First-principles data

formula & symmetry & system & theory & remark & result \\
\hline
dizirconium carbide & P-3m1 & constrained to the Nb2C lattice & DFT-r2SCAN & without LO-TO splitting & top zone-centre optical mode 623 cm-1 \\
Mn2BiS & C2/m & - & DFT-HSE06 & - & density of states N(E) averaged over approximately E_F ± 0.4 eV 0.197 states/eV per atom; spin polarisation near the Fermi level 1.44 %; maximum site-projected spin moment 4.570 μB \\